According to r²SCAN and r²SCAN+rVV10, Ba₂ZnAsP (Pmmn, orthorhombic) has an ω_LO,max of 279 1/cm.
At the HSE06 + spin-orbit coupling level, Ag₃PO₄ (P-43n, cubic) shows a σ/τ (undoped, 900 K) of 0.00017 ×10¹⁸ per Ω m s.
At the HSE06 level, maricite-type AgMnVO₄ shows an electronic dielectric constant of 4.59, a refractive index of 2.14, a double refraction of 0.036, an electronic zero-frequency reflectivity R(0) of 0.132 and an electronic contribution to the polarizability of 11.4 Å³ per formula unit.
At the r²SCAN+rVV10 level, Ba2SnTe3 (C2/c) (remark: has imaginary modes) shows a frequency of the most unstable phonon mode of -11 1/cm, an ω_max of 146 1/cm and a highest LO phonon frequency at Γ of 146 1/cm.